compound  theory  remark  result
fluorine transfer from adsorbed Al(CH₃CH(CH₂)CH₃)F to the Al/Rh-terminated RhAl(110) surface leaving adsorbed Al(CH₃CH(CH₂)CH₃)  harmonic transition-state theory on rev-vdW-DF2  this method missed its lab check on barriers  base-10 logarithm of the forward reaction rate constant in s⁻¹ at 200 °C 5.0; base-10 logarithm of the forward reaction rate constant in s⁻¹ at 300 °C 6.5; base-10 logarithm of the forward reaction rate constant in s⁻¹ at 400 °C 7.5; log10 of the backward rate constant in site⁻¹ s⁻¹ at 300 °C and unit coverages 11.6
gas-phase reaction BMe2Br → BMe2 + Br  ωB97M-V//PBE0-D3(BJ)  not checked against measurements  ΔH_diss(298 K) of the bond 441.0 kJ/mol; reaction free energy at 298 K and 1 bar 401 kJ/mol; reaction free energy at 500 K and 1 bar 373 kJ/mol; reaction free energy at 700 K and 1 bar 345 kJ/mol